Formula	Case	Method	Remark	Result
the gas-phase dissociation MoCl2Br2 → MoCl2Br + Br	-	PBE0-D3(BJ)//ωB97X-D3(BJ)	not checked against measurements	BDE at 0 K 2.86 eV
Ca-doped BaTiO3 perovskite (3 Ca replacing Ba per 8 f.u.)	one quasi-random cell, stress-free, space group Pmm2, pseudocubic axes a ≤ b ≤ c	r²SCAN+rVV10	not checked against measurements	a 3.905 Å; cell length b 3.908 Å; cell parameter along the c axis 4.050 Å; volume per f.u. 61.81 Å3
loss of one H atom from adsorbed CNH to the surface, forming CN* and H*, on Si-terminated CoSi2(111)	-	harmonic transition-state theory on rev-vdW-DF2	this method missed its lab check on barriers	base-10 logarithm of the forward reaction rate constant in s⁻¹ at 200 °C 0.5; base-10 logarithm of the forward reaction rate constant in s⁻¹ at 300 °C 2.5; base-10 logarithm of the forward reaction rate constant in s⁻¹ at 400 °C 3.9; log10 of the backward rate constant in site⁻¹ s⁻¹ at 300 °C and unit coverages 3.3
CoH(PF3)4 adsorbed on Co/Si-terminated CoSi(100)	-	optB88-vdW//rev-vdW-DF2	the same calculation in rev-vdW-DF2 missed its lab check on binding energies	G_ads (harmonic), 10 Pa, 200 °C 0.39 eV; G_ads (harmonic), 10 Pa, 300 °C 0.66 eV; G_ads (harmonic), 10 Pa, 400 °C 0.94 eV
InGaZnO4 in the amorphous phase	Ga atom (bonded to 5 O; 3.82 Å from the defect) at interstitial H (charge -1; as H on metal; nearest metals Ga at 1.7 Å, Zn at 1.8 Å, Ga at 2.9 Å, Zn at 2.9 Å and Ga at 3.2 Å)	HSE06 on r²SCAN geometries	such values missed their lab check; a learned potential made the glass; usually not the lowest form at this charge	⁷¹Ga QCC (C_Q) 27.4 MHz
TiF4 + HCOOH → Ti(HCOO)F3 + HF protolysis transition state in the gas phase	singlet path	ωB97X-D3(BJ)	-	r(H–F) for the bond being formed 0.96 Å; Mayer bond order of the forming H-F bond 0.85
gaseous furan	-	binary-encounter-Bethe (BEB) theory on Hartree-Fock orbitals with an ωB97M-V threshold	not checked against measurements	total electron impact ionisation cross-section at 70 eV 9.45 Å²; total electron impact ionisation cross-section at 100 eV 9.37 Å²; total electron impact ionisation cross-section at 200 eV 7.63 Å²; total electron impact ionisation cross-section at 500 eV 4.57 Å²; total electron impact ionisation cross-section at 1000 eV 2.80 Å²
Al(CH3) adsorbed on Al-terminated RuAl(100)	-	rev-vdW-DF2	-	shortest bond from adsorbate Al to surface Al 2.71 Å; d_min(Al–Ru), adsorbate Al to surface Ru 3.12 Å; d_min(C–Al), adsorbate C to surface Al 2.29 Å; intramolecular Al–C bond length of the adsorbed species 2.16 Å; d_max(C-H) within the adsorbate 1.11 Å